Simulation summary

Calculations on Ag<sub>5</sub>CdSr<sub>6</sub>Y<sub>3</sub> in Cmmm (close dopant pair) with r²SCAN yield a shortest distance between the two Cd atoms of 2.905 Å.
With r²SCAN, we obtain for Pb<sub>3</sub>Se<sub>12</sub>SrZr<sub>4</sub> in Pm a density of 6.130 g/cm³, a mean distance to the nearest neighbour of 2.713 Å, a lattice constant a of 9.442 Å, a lattice constant b of 3.965 Å, a lattice constant c of 14.63 Å and a β of the conventional cell of 90.23 °.
With HISS, we obtain for Pt substituting for Co in Zr2Co3Al in P63/mmc (16.7% Pt) (remark: doubtful: the average over energy may be far from the value at the Fermi level itself, and can even change the other way) a density of states within about 0.4 eV of the Fermi level of 0.467 states/eV per atom.
With r²SCAN, we obtain for Au<sub>2</sub>CrPd in P4/mmm a density of states within about 0.4 eV of the Fermi level of 0.596 states/eV per atom, a spin polarisation near the Fermi level of 73.64 %, a shear modulus (Hill average) of 42.62 GPa, a Young's modulus (Hill average) of 116.7 GPa, an elastic constant C11 of 186.5 GPa and an elastic constant C12 of 120.6 GPa.
Calculations on a (0 0 1) slab of NbPt<sub>8</sub> in I4/mmm (3.9-Å-thick slab) with SevenNet-l3i5 (machine-learned potential) yield a surface energy of 1.8 J/m².
Calculations on Sb at the Mg position (SbMg) in orthorhombic magnesium silicon nitride (12.5% Sb-doped) with r2SCANh yield a calculated gap between filled and empty levels of 1.339 eV, a net spin moment of the cell of 1 μB and a largest spin moment on one atom of 0.212 μB.
Calculations on a (11-20) slab of ordered Mg<sub>0.5</sub>Hg<sub>0.5</sub>I in R-3m (10.2-Å-thick slab) with r²SCAN yield an electron affinity of 3.1 eV.
With r²SCAN, we obtain for Ag<sub>2</sub>Al<sub>3</sub>Ca<sub>3</sub>MgTl<sub>6</sub> in F222 a density of 7.385 g/cm³, a mean distance to the nearest neighbour of 2.931 Å, a lattice constant a of 6.289 Å, a lattice constant b of 12.68 Å, a lattice constant c of 18.80 Å and a mean distance from Mg to its 8 nearest neighbours of 2.985 Å.
Calculations on P substituting for Se (site 4 of 4) in W3ReSe8 in Imm2 (1 in 16) with r2SCAN+rVV10 yield a lattice constant a of 3.300 Å, a lattice constant b of 26.14 Å, a lattice constant c of 5.690 Å, a mean distance from the doped site to its 3 nearest neighbours of 2.421 Å and a change in volume per atom of -0.717 %.
Calculations on a (1 0 0) slab of AuClCsF<sub>2</sub> in C2/m (9.4-Å-thick slab) with HSEsol (remark: doubtful: it includes the strain energy of another functional's geometry) yield a surface energy of 0.2 J/m².
Calculations on O at the N position (ON) in In<sub>2</sub>La<sub>6</sub>N in Fm-3m (substitution level 1/4) with GGA-PBEsol yield a density of states within about 0.4 eV of the Fermi level of 1.066 states/eV per atom.
Calculations on the (100) surface of NpOS in P4/nmm (9.4 Å film) with PBEsol+SOC (remark: doubtful: the cells may be in different spin or electronic states, so their differences needn't come from the stated change) yield a surface energy of 1.0 J/m².
With PET-OMAD-S (machine-learned potential), we obtain for a neutral Te vacancy (6-fold site) in Ba2Bi2O2Te3 in C2/m (27-atom cell, from the pure elements) a defect formation energy of 1.8 eV.
With HSEsol, we obtain for the (110) surface of MnCo2Ga3 in P4/mmm (3.9 Å film) a calculated band gap of 0.0 eV.
With r²SCAN, we obtain for the (100) surface of Zr2Co2Sn in P4/mbm (10.6 Å film) a surface energy of 1.8 J/m².
Calculations on As substituting for O (6-fold site) in SrCu2O3 in Pmmn (1 in 24) with r²SCAN yield a substitution energy of 5.9 eV.